DFT results

HSE06 gives ZnGa2S4 (space group P-42m) (remark: doubtful) a hole effective mass mh* harmonically averaged over directions of 0.550 mₑ.